DFT results

Al3AuCo (space group No. 156) (+2% [0001] uniaxial strain, lateral dimensions fixed) was studied in MACE-MPA-0 (machine-learned potential), where its energy relative to the unstrained structure equals 4.871 meV atom⁻¹ and its uniaxial stress (tension positive) equals 4.880 GPa.

Within SevenNet-l3i5 (machine-learned potential), V2AlC MAX phase (space group P63/mmc) (-1.2% uniaxial strain along [11-20]) is found to have an energy relative to the unstrained structure of 0.930 meV atom⁻¹ and a uniaxial stress (tension positive) of -2.076 GPa.

CdHgSe2 (space group P3m1) (-1% biaxial strain in the (0001) plane) was studied in PBE, where its energy relative to the unstrained structure equals 1.517 meV atom⁻¹ and its ⟨σ∥⟩ (tension positive) equals -0.791 GPa.

Within MACE-MPA-0 (machine-learned potential), double perovskite CrFeLa2O6 (space group No. 148) ([0001] axis strained uniaxially by -2%) (remark: not the ground state) is found to have an energy relative to the unstrained structure of 3.142 meV atom⁻¹ and a uniaxial stress (tension positive) of -4.018 GPa.

Within PET-OMat-S (machine-learned potential), CuPt-ordered In0.5Ga0.5As (under biaxial strain of +2.4% in the (0001) plane, other dimensions fixed) is found to have an energy relative to the unstrained structure of 11.77 meV atom⁻¹ and a ⟨σ∥⟩ (tension positive) of 2.776 GPa.

ordered Sn0.5Si0.5O2 (space group No. 20) (+2% (001) biaxial strain) was studied in PBEsol, where its energy relative to the unstrained structure equals 0.378 meV atom⁻¹ and its ⟨σ∥⟩ (tension positive) equals 0.411 GPa.

PtRh2Ru3 (space group No. 156) (under biaxial strain of -3% in the (0001) plane, other dimensions fixed) was studied in PBE (remark: doubtful: it includes the strain energy of another functional's geometry), where its energy relative to the unstrained structure equals 171.8 meV atom⁻¹.

CFe6Ga2 (space group No. 123) (under biaxial strain of -3.6% in the (100) plane, other dimensions fixed) was studied in PBEsol (remark: doubtful), where its energy relative to the unstrained structure equals 51.84 meV atom⁻¹.

tellurium-I (-1.5% (10-10) biaxial strain) was studied in PBEsol, where its energy relative to the unstrained structure equals 3.094 meV atom⁻¹ and its ⟨σ∥⟩ (tension positive) equals -0.998 GPa.

Within PBE, GaInO3 (space group No. 8) ([010] axis strained uniaxially by +2%) (remark: doubtful: it includes the strain energy of another functional's geometry) is found to have an energy relative to the unstrained structure of -2.878 meV atom⁻¹.

zinc silicon nitride (ZnSiN2) (space group No. 156) (+2.25% (0001) biaxial strain) was studied in PBE, where its energy relative to the unstrained structure equals 12.16 meV atom⁻¹ and its ⟨σ∥⟩ (tension positive) equals 7.879 GPa.

Within PET-OMat-S (machine-learned potential), GaIn2P3 (space group No. 156) ([0001] axis strained uniaxially by +0.75%) is found to have an energy relative to the unstrained structure of 0.454 meV atom⁻¹ and a uniaxial stress (tension positive) of 0.825 GPa.

ordered W0.5Mo1.5N (space group No. 12) (+1% (010) biaxial strain) was studied in SevenNet-l3i5 (machine-learned potential), where its energy relative to the unstrained structure equals 2.857 meV atom⁻¹ and its ⟨σ∥⟩ (tension positive) equals 3.527 GPa.

ordered W0.5Mo0.5SSe (space group No. 6) (+3% (001) biaxial strain) was studied in MACE-MPA-0+D3(BJ) (machine-learned potential), where its energy relative to the unstrained structure equals 24.35 meV atom⁻¹ and its ⟨σ∥⟩ (tension positive) equals 6.538 GPa.

ordered Sc0.5In0.25Al0.25N (space group No. 12) ([100] axis strained uniaxially by +2.4%) was studied in PBE, where its energy relative to the unstrained structure equals 6.537 meV atom⁻¹ and its uniaxial stress (tension positive) equals 7.862 GPa.

IrO4Pt (space group No. 47) (-0.5% (001) biaxial strain) was studied in MACE-MPA-0 (machine-learned potential), where its energy relative to the unstrained structure equals 0.899 meV atom⁻¹ and its ⟨σ∥⟩ (tension positive) equals -2.602 GPa.

Within MACE-MPA-0+D3(BJ) (machine-learned potential), Hg3S5SeZn3 (space group No. 156) (-2% (0001) biaxial strain) is found to have an energy relative to the unstrained structure of 5.658 meV atom⁻¹ and a ⟨σ∥⟩ (tension positive) of -2.012 GPa.

O6Pb2ScTa (space group No. 25) ([001] axis strained uniaxially by -2%) was studied in MACE-MPA-0 (machine-learned potential), where its energy relative to the unstrained structure equals 1.559 meV atom⁻¹ and its uniaxial stress (tension positive) equals -1.929 GPa.

Within PET-OMAD-S (machine-learned potential), ordered InP0.5As0.5 (space group No. 160) (under biaxial strain of +2.4% in the (0001) plane, other dimensions fixed) is found to have an energy relative to the unstrained structure of 13.02 meV atom⁻¹ and a ⟨σ∥⟩ (tension positive) of 3.067 GPa.

ordered GaTe0.5Se0.5 (space group No. 156) ([11-20] axis strained uniaxially by -0.8%) was studied in MACE-MPA-0+D3(BJ) (machine-learned potential), where its energy relative to the unstrained structure equals 0.338 meV atom⁻¹ and its uniaxial stress (tension positive) equals -0.508 GPa.

rutile tin dioxide (space group No. 136) ([001] axis strained uniaxially by +0.8%) was studied in rigid-ion Morse (force field), where its energy relative to the unstrained structure equals 0.822 meV atom⁻¹ and its uniaxial stress (tension positive) equals 2.753 GPa.

AsClGaLi (space group No. 24) (under biaxial strain of +2% in the (010) plane, other dimensions fixed) was studied in PET-MAD-S 1.6+D3(BJ) (machine-learned potential), where its energy relative to the unstrained structure equals 3.611 meV atom⁻¹ and its ⟨σ∥⟩ (tension positive) equals 1.243 GPa.

Within PET-MAD-S 1.6 (machine-learned potential), TaW (space group No. 10) ([100] axis strained uniaxially by +1%) is found to have an energy relative to the unstrained structure of 1.046 meV atom⁻¹ and a uniaxial stress (tension positive) of 1.952 GPa.

AuCu4Pd3 (space group No. 25) ([001] axis strained uniaxially by -3%) was studied in PET-OMat-S (machine-learned potential), where its energy relative to the unstrained structure equals 6.492 meV atom⁻¹ and its uniaxial stress (tension positive) equals -5.182 GPa.

Within MACE-MPA-0 (machine-learned potential), Li2MnNbO4 (space group No. 74) (+0.75% (010) biaxial strain) is found to have an energy relative to the unstrained structure of 0.684 meV atom⁻¹ and a ⟨σ∥⟩ (tension positive) of 1.380 GPa.

Within EAM (force field), Mo2W5 (space group No. 12) (-2.4% (010) biaxial strain) is found to have an energy relative to the unstrained structure of 32.59 meV atom⁻¹ and a ⟨σ∥⟩ (tension positive) of -14.31 GPa.

ordered Na0.5Li0.5FeF3 (space group No. 38) ([100] axis strained uniaxially by -1%) was studied in SevenNet-l3i5 (machine-learned potential) (remark: doubtful: it relaxed to a cell whose proportions differ from the given one's by over 8%), where its energy relative to the unstrained structure equals 0.273 meV atom⁻¹ and its uniaxial stress (tension positive) equals -0.740 GPa.

AgIn (space group No. 123) (+1% (100) biaxial strain) was studied in PBEsol (remark: doubtful), where its energy relative to the unstrained structure equals -0.106 meV atom⁻¹.

Within MACE-MPA-0 (machine-learned potential), Co2Fe2NiPt (space group No. 38) (+1% (001) biaxial strain) is found to have an energy relative to the unstrained structure of 0.737 meV atom⁻¹ and a ⟨σ∥⟩ (tension positive) of 0.997 GPa.

Within SevenNet-0 (machine-learned potential), HfO4V (space group No. 7) (under biaxial strain of +1.5% in the (010) plane, other dimensions fixed) is found to have an energy relative to the unstrained structure of 5.997 meV atom⁻¹ and a ⟨σ∥⟩ (tension positive) of 5.626 GPa.

Within SevenNet-0 (machine-learned potential), GdScO3 (space group Pnma) (-1.5% biaxial strain in the (001) plane) is found to have an energy relative to the unstrained structure of 4.901 meV atom⁻¹ and a ⟨σ∥⟩ (tension positive) of -4.149 GPa.

ordered Sc0.5In0.5N (space group No. 123) ([110] axis strained uniaxially by -1%) was studied in LAK, where its energy relative to the unstrained structure equals 1.196 meV atom⁻¹ and its uniaxial stress (tension positive) equals -2.855 GPa.